Computed values

Compound	Symmetry	Functional	Formation energy [eV per atom]	experiment
SiTeS	P21/c	HSE06 hybrid DFT	-0.4	-
SrPbO2	P21/c	r2SCAN+rVV10	-2.1	-
Sc6TeO12	R-3	HSE06 hybrid DFT	-3.2	-
La2Te	Pnma	DFT (PBEsol)	-1.0	-
CuBe2GaTe4	I-4	r2SCAN+rVV10	-0.4	-
BeSiP2	I-42d	r2SCAN meta-GGA	-0.5	-
wolframite-type MnMoO4	P2/c	r2SCAN meta-GGA	-2.2	MnMoO4 (C2/m): formation enthalpy = -290.7 kcal/mol, or -2.101 eV/atom (298 K)
Tc2Si	Pnma	r2SCAN meta-GGA	-0.3	-
ordered CaSe0.8S0.2	I-4m2	HSEsol	-2.0	-
G-lanthanum pyrosilicate	-	r2SCAN meta-GGA	-3.5	-
YTaRu2	P4/mmm	r2SCAN meta-GGA	-0.5	-
Ba2LaCu2NbO8	I4/mcm	PBE0	-2.5	-